PBEsol on HSE06 geometries predicts that interstitial H (charge +1; 1.0 Å into the Si0.75Ge0.25 from the interface; nearest its centre are H at 0.0 Å, Si at 1.6 Å and Si at 1.6 Å) in a stack of SiO2/Si0.75Ge0.25(001) system with the in-plane lattice parameter fixed to that of Si (remark: atoms' shifts narrowly missed their lab check; one small model of the interface; the alloy is an ordered stand-in) has an initial-state Si 2p binding-energy shift caused by the defect (one atom 4.1 Å from the defect's centre) of 0.37 eV.

rev-vdW-DF2 predicts that CCHCHC on Ir(111) with 3.9 preadsorbed O atoms per nm² (lateral cell area: 1.03 nm²) has a net Bader charge on the adsorbate of -0.64 e, a work function change on adsorption of -0.63 eV and a highest harmonic wavenumber of the adsorbate of 3081 cm-1.

RPBE//rev-vdW-DF2 predicts that the reaction Rh(C2H4)2(Cp)* → Rh(C2H4)2* + (Cp)* on Si-terminated MnP-type RhSi(011) (axes b < a < c) (remark: this method puts whole depositions too far uphill) has a reaction energy (each species adsorbed separately) of -1.22 eV.

HSE06 on r2SCAN+rVV10 geometries gives the tetragonal polymorph of HfO2 (P42/nmc) with tin replacing 3.12% of the host cations (zero external stress, random alloy modelled by one Hf31SnO64 SQS) (remark: not checked against measurements) a highest filled level relative to the polar Pca21 phase's (aligned at the anions) of -0.15 eV and a lowest empty level relative to the polar Pca21 phase's (aligned at the anions) of 0.20 eV.

HSE06 on r2SCAN geometries predicts that a Zn atom (bonded to 4 O; 2.70 Å from the defect) at interstitial H (charge -1; as a hydroxyl; nearest metals Zn at 2.7 Å, In at 2.8 Å, Ga at 2.8 Å, In at 3.0 Å and Zn at 3.1 Å) in InGaZnO4 (amorphous, low density, 5.24 g/cm³) (remark: such values missed their lab check; a learned potential made the glass; metals trap two of the electrons, and in HSE06 such forms are almost never as stable as charge +1; includes a lasting rearrangement of the glass) has a quadrupole coupling C_Q of ⁶⁷Zn of 27.6 MHz.

HSE06 on r2SCAN geometries predicts that a Ga atom (bonded to 4 O at 1.83 to 1.89 Å) in a-In-Ga-O (cation ratio In:Ga = 1:1) (non-defective cell, melt-quench realization 3) (remark: such values missed their lab check; a learned potential made the glass) has a quadrupole coupling C_Q of ⁷¹Ga of 19.4 MHz.

ωB97M-V//ωB97X-D3(BJ) predicts that the F-loss channel forming ZrF(OH)⁻ in DEA to gaseous ZrF2(OH) (remark: not checked against measurements) has a thermochemical threshold energy at 0 K of 6.10 eV.

r2SCAN+rVV10 on r2SCAN geometries predicts that cleavage on the (111) plane of CaF2 (Fm-3m) (fluorite-type structure, cut between atomic planes 1.57 Å apart, with F outermost on both sides) (remark: not checked against measurements) has a relaxed work of separation (both faces together, in the 1×1 cell) of 1.22 J/m², a rigid work of separation (both faces together, unrelaxed) of 1.224 J/m² and a peak traction (in rigid separation, estimated at r2SCAN's peak opening) of 9.93 GPa.